Calculated properties

Task: estimate the HSE06 result for SnGe₃SSe₃ [Pm].
Answer: calculated bandgap 1.2 eV

Task: estimate the TPSS result for ZrSeTe [P6₃mc].
Answer: calculated bandgap 0.0 eV